Computed values

the aqueous equilibrium C4H16N3³⁺ ⇌ C4H15N3²⁺ + H⁺, ligand, in any protonation state: diethylenetriamine
functional: ωB97M-V/C-PCM//B3LYP-D4 with no outer waters and a literature proton hydration energy
remark: the same calculation in ωB97M-V/SMD missed its lab check
pKa at 25 °C: -4.1

HF on a Ge(100)-(2×1) slab whose dimer atoms each carry one H, undissociated, 0.78 molecules/nm²
functional: HSE06-D3//r2SCAN+rVV10
remark: not checked against measurements
adsorption energy (negative if bound): -0.20 eV

wurtzite GaN in P6<sub>3</sub>mc, No. 186, substitutional P impurity at the N site next to a missing N atom, charge 0, spin 1/2, about Cs symmetry, nucleus: Ga with 4 N at 1.94 to 1.95 Å, 3.2 Å from the atom with the most spin, mean of 2 alike
functional: r2SCAN on HSE06 geometries
remark: the isotropic part lacks core polarization; in a test radical the isotropic part was over 25% off the all-electron value
isotropic ⁶⁹Ga hyperfine coupling a: 49.8 MHz
axial ⁶⁹Ga hyperfine coupling b (A∥ = a + 2b): 2.29 MHz

monoclinic HfO<sub>2</sub> in P2<sub>1</sub>/c, No. 14, substitutional Al impurity at the Hf site next to a substitutional N impurity at the O site, charge +1, spin 1/2, on the O site with 3 Hf at a mean 2.08 Å, about C1 symmetry, nucleus: Al with 4 O at 1.86 to 1.89 Å and 1 N at 1.88 Å, part of the defect, 1.88 Å from the atom with the most spin
functional: DD-PBE0 on HSE06 geometries
remark: this charge is never the stable one
quadrupole coupling eQVzz/h of ²⁷Al: -10.8 MHz
net spin on the atom (in its Voronoi cell): -0.002 electrons

a-In–Ga–Zn–O with cation ratio In:Ga:Zn = 1:3:2, O atom (bonded to 3 Ga and 1 Zn; 2.67 Å from the defect) at an O vacancy holding one H (charge -1; as H on metal; the missing O was bonded to 1 Ga and 3 Zn; nearest metals Ga at 1.6 Å, Zn at 1.6 Å, Ga at 2.0 Å, Ga at 3.2 Å and Ga at 3.3 Å)
functional: DFT-r2SCAN
remark: not checked against measurements; a learned potential made the glass; it may ionize in a larger cell; metals trap two of the electrons, and in HSE06 such forms are almost never as stable as charge +1; without the cell's charged background, about 0.2 eV higher per unit of positive charge; with the core hole its sign may differ
initial-state O 1s binding-energy shift (relative to its element's mean in the defect-free film): 0.61 eV
initial-state O 1s binding-energy shift (relative to the same atom without the defect): -0.23 eV

AlNi in Pm-3m, No. 221, step running parallel to [010] on Al-terminated (100) terraces, unreconstructed single-layer step, vicinal (401) surface, terrace width 11.4 Å, most stable edge termination in PBEsol at mid-range chemical potentials, lowest-coordinated atom 8-fold Al, deficit of 0.5 Al atoms per period relative to bulk plus terraces
functional: LDA on rescaled PBEsol geometries
remark: the same calculation in r2SCAN+rVV10 missed its lab check
step formation energy per period (chemical potentials midway between the pure elements' limits): 37 meV
step formation energy per length (chemical potentials midway between the pure elements' limits): 13.1 meV/Å
step formation energy per period (Ni-rich, at pure Ni's chemical potential): -318 meV
step formation energy per period (Al-rich, at pure Al's chemical potential): 392 meV

InGaZnO<sub>4</sub> (amorphous, low density, 4.75 g/cm³), Ga atom (neighbours O at 1.90, 1.91, 1.95, 2.06 and 2.15 Å; nearest metal In at 3.11 Å; 2.55 Å from the defect) at interstitial H (charge +1; as a hydroxyl; nearest metals Zn at 2.5 Å, Ga at 2.6 Å, Zn at 2.6 Å, In at 2.6 Å and In at 2.8 Å)
functional: HSE06 on r2SCAN geometries
remark: such values missed their lab check; a learned potential made the glass
quadrupole coupling C_Q of ⁷¹Ga: 15.8 MHz
field-gradient asymmetry η: 0.28

gaseous Ta(OMe)2, name: dimethoxotantalum
functional: ωB97X-D3(BJ)
remark: a ground state's spin is unsure
zero-point energy: 2.282 eV

amorphous SiO<sub>2</sub> with 4.1×10¹⁴ OH/cm², reaction O-H* + SiMe3(NEt2) → O-SiMe3* + HNEt2 (SiMe3(NEt2) = (diethylamino)trimethylsilane), 1.45 nm² supercell
functional: r2SCAN+rVV10
remark: one patch of a glass that a learned potential made; the reference surface relaxed to a lower form; the slab has a lower form
Bader charge of the reacting O atom at the transition state: -1.64 e
Bader charge of the reacting H atom at the transition state: 0.39 e
Bader charge of the reacting Si atom at the transition state: 2.99 e
Bader charge of the reacting N atom at the transition state: -1.16 e

adsorbate-free (111) surface of CoSi<sub>2</sub> with Si/Co/Si as its top three atomic layers, Zr atom (in Cl3Zr; bonded to 3 Cl, and to 4 Si and 3 Co of the surface) of reacted ZrCl4 (split into Cl3Zr (on Co and Si) and Cl (on Co and Si)), coverage 0.91 × 10¹⁴ cm⁻²
functional: r2SCAN ΔSCF on r2SCAN+rVV10 geometries
remark: its lab check passed, but had no case like this; its calibration, in a metal, may not carry over; other products may be lower; less sure for a transition metal in a compound
core-level Zr 3d5/2 binding energy (from the Fermi level, calibrated to one measured line): 180.24 eV

outward H diffusion step at the RhAl(110) surface terminated by Al and Rh, the most weakly bound atom of an adsorbed layer of 10.6 H atoms/nm² (8 per cell), with the others left on the surface, from its most stable site up to 2.15 Å deep to that on the surface, no tunneling
functional: rev-vdW-DF2 + harmonic transition-state theory
remark: not checked against measurements; rough, as the saddle is mainly a motion of other atoms
log10 of the rate constant in s⁻¹ (200 °C): 13.0
log10 of the rate constant in s⁻¹ (300 °C): 13.1
log10 of the rate constant in s⁻¹ (400 °C): 13.1

theta-Al<sub>2</sub>O<sub>3</sub>, missing Al atom next to a missing O atom, charge 0, spin 1/2, on the Al site with 4 O at a mean 1.77 Å and the O site with 3 Al at a mean 1.83 Å, about Cs symmetry, nucleus: Al with 4 O at 1.73 to 1.80 Å, 3.37 Å from the atom with the most spin, mean of 2 alike
functional: PBEsol on HSE06 geometries
quadrupole coupling eQVzz/h of ²⁷Al: 7.61 MHz
net spin on the atom (in its Voronoi cell): 0.000 electrons